Simulation summary

When perovskite NiKF3 (+0.75% biaxial strain in the (001) plane) is calculated with SevenNet-l3i5 (machine-learned potential), the strain energy is 0.712 meV atom⁻¹ and the mean in-plane stress σ∥ (positive = tensile) is 1.111 GPa.
When Hg5MgS2Te4 [P3m1] (+2.4% biaxial strain in the (0001) plane) is calculated with PET-MAD-S 1.6+D3(BJ) (machine-learned potential), the strain energy is 7.776 meV atom⁻¹ and the mean in-plane stress σ∥ (positive = tensile) is 1.633 GPa.
We ran BLYP+D3 on kesterite SnZnCu2Se4 [I-4] (+3% shear strain between [100] and [001]) and found that its strain energy is 2.258 meV atom⁻¹ and its shear stress component is 1.028 GPa.
We ran PET-OMat-S (machine-learned potential) on Cu2EuBaSe2F2 [P4mm] (-2% biaxial strain in the (001) plane) and found that its strain energy is 3.759 meV atom⁻¹ and its mean in-plane stress σ∥ (positive = tensile) is -1.597 GPa.
We ran MACE-MPA-0+D3(BJ) (machine-learned potential) on SnO [Pmn21] (+3.6% shear strain between [001] and [010]) and found that its strain energy is 0.774 meV atom⁻¹ and its shear stress component is 0.362 GPa.
When Ir2SrSi2 [I4/mmm] (+3% uniaxial strain along [100], other dimensions held) is calculated with PET-OMAD-S (machine-learned potential), the strain energy is 12.06 meV atom⁻¹ and the longitudinal stress in uniaxial tension (+) or compression (−) is 7.234 GPa.
When AgLaSrSe3 [C2/m] (+1.5% biaxial strain in the (010) plane) is calculated with r²SCAN, the strain energy is 3.190 meV atom⁻¹ and the mean in-plane stress σ∥ (positive = tensile) is 1.242 GPa.
When Sc4SeTe2 [R-3m] (-0.5% biaxial strain in the (11-20) plane) is calculated with PET-OMat-S (machine-learned potential), the strain energy is 0.465 meV atom⁻¹ and the mean in-plane stress σ∥ (positive = tensile) is -0.610 GPa.
When BiIn5Ag2Ni2 [P3m1] (+1.5% biaxial strain in the (0001) plane) is calculated with r²SCAN+rVV10, the strain energy is 3.152 meV atom⁻¹ and the mean in-plane stress σ∥ (positive = tensile) is 1.622 GPa.
When VNbZnO6 [Cm] (+2% uniaxial strain along [100], other dimensions held) is calculated with PET-OMat-S (machine-learned potential), the strain energy is 2.208 meV atom⁻¹ and the longitudinal stress in uniaxial tension (+) or compression (−) is 2.848 GPa.
When wurtzite BeO (+5.4% shear strain between [11-20] and [1-100]) is calculated with GGA-PBEsol, the strain energy is 9.746 meV atom⁻¹ and the shear stress component is 8.442 GPa.
We ran PET-OMat-S+D3(BJ) (machine-learned potential) on SrO [P63/mmc] (+2% biaxial strain in the (11-20) plane, other dimensions held) and found that its strain energy is 9.216 meV atom⁻¹ and its mean in-plane stress σ∥ (positive = tensile) is 4.049 GPa.
When NiV5 [P63/mmc] (+3.6% shear strain between [1-100] and [0001]) is calculated with MEAM (force field), the strain energy is 0.732 meV atom⁻¹ and the shear stress component is 0.495 GPa.
When Hg2MgS3 [Cc] (-1.2% uniaxial strain along [010]) is calculated with GGA-PBEsol, the strain energy is 0.537 meV atom⁻¹ and the longitudinal stress in uniaxial tension (+) or compression (−) is -0.568 GPa.
When NiTi [P-3] (+2% biaxial strain in the (0001) plane, other dimensions held) is calculated with MEAM (force field) (remark: doubtful), the strain energy is 10.18 meV atom⁻¹ and the mean in-plane stress σ∥ (positive = tensile) is 5.788 GPa.
We ran PET-OMat-S+D3(BJ) (machine-learned potential) on CaSrO2 [R-3m] (-2% biaxial strain in the (0001) plane) and found that its strain energy is 7.866 meV atom⁻¹ and its mean in-plane stress σ∥ (positive = tensile) is -4.199 GPa.
When Y2Pt [Pnma] (-2% biaxial strain in the (100) plane) is calculated with PET-MAD-S 1.6 (machine-learned potential), the strain energy is 6.968 meV atom⁻¹ and the mean in-plane stress σ∥ (positive = tensile) is -2.279 GPa.
We ran GFN1-xTB (tight binding) on InGa4AlN6 [P3] (-1.5% uniaxial strain along [0001], other dimensions held) and found that its strain energy is 1.762 meV atom⁻¹ and its longitudinal stress in uniaxial tension (+) or compression (−) is -2.905 GPa.
When In6P3AsSb2 [P3m1] (+1% uniaxial strain along [0001]) is calculated with GGA-PBEsol, the strain energy is 0.783 meV atom⁻¹ and the longitudinal stress in uniaxial tension (+) or compression (−) is 0.881 GPa.
We ran MACE-MPA-0 (machine-learned potential) on body-centered cubic V (+1% biaxial strain in the (111) plane) and found that its strain energy is 0.241 meV atom⁻¹ and its mean in-plane stress σ∥ (positive = tensile) is 0.263 GPa.
When Al3Pd4La2Si [P-4m2] (+0.8% biaxial strain in the (100) plane) is calculated with rMS-RPBEl, the strain energy is 1.134 meV atom⁻¹ and the mean in-plane stress σ∥ (positive = tensile) is 1.317 GPa.
When Co7Ag [Fmm2] (+2% biaxial strain in the (001) plane) is calculated with GGA-PBEsol (remark: doubtful), the strain energy is 9.882 meV atom⁻¹.
When Co5IrSc6 [Cmmm] (+4.5% uniaxial strain along [001], other dimensions held) is calculated with r²SCAN (remark: doubtful), the strain energy is 18.92 meV atom⁻¹ and the longitudinal stress in uniaxial tension (+) or compression (−) is 8.041 GPa.
When orthorhombic SiS2 [Ibam] (-1% uniaxial strain along [001]) is calculated with r²SCAN+D3(BJ), the strain energy is 1.078 meV atom⁻¹ and the longitudinal stress in uniaxial tension (+) or compression (−) is -1.352 GPa.
We ran r²SCAN+rVV10 on ZrTi2Se5Te [P3m1] (+3% biaxial strain in the (0001) plane) and found that its strain energy is 15.93 meV atom⁻¹ and its mean in-plane stress σ∥ (positive = tensile) is 3.543 GPa.
When Rh2V5Ta [P-4m2] (+2% biaxial strain in the (001) plane) is calculated with BEEF-vdW, the strain energy is 14.98 meV atom⁻¹ and the mean in-plane stress σ∥ (positive = tensile) is 8.337 GPa.
We ran DFT-LDA on NbYBa2O6 [Fm-3m] (+2.4% biaxial strain in the (001) plane) and found that its strain energy is 16.79 meV atom⁻¹ and its mean in-plane stress σ∥ (positive = tensile) is 7.670 GPa.
When Ga3Ca3Si2SbO14 [P321] (+3% biaxial strain in the (0001) plane) is calculated with r²SCAN, the strain energy is 11.22 meV atom⁻¹ and the mean in-plane stress σ∥ (positive = tensile) is 4.975 GPa.
We ran GGA-PBEsol on Sc5RbTe8 [C2/m] (-2% uniaxial strain along [100]) and found that its strain energy is 1.710 meV atom⁻¹ and its longitudinal stress in uniaxial tension (+) or compression (−) is -0.876 GPa.
When Y2Mg [I4/mmm] (+1.5% biaxial strain in the (100) plane) is calculated with PET-OMat-S (machine-learned potential), the strain energy is 2.103 meV atom⁻¹ and the mean in-plane stress σ∥ (positive = tensile) is 0.743 GPa.
When Al2MoTi3 [P-3m1] (+1.5% uniaxial strain along [0001]) is calculated with EAM (force field), the strain energy is 1.744 meV atom⁻¹ and the longitudinal stress in uniaxial tension (+) or compression (−) is 2.090 GPa.
We ran EAM (force field) on AuNi2Fe [R-3m] (-1.5% biaxial strain in the (0001) plane) and found that its strain energy is 4.214 meV atom⁻¹ and its mean in-plane stress σ∥ (positive = tensile) is -3.643 GPa.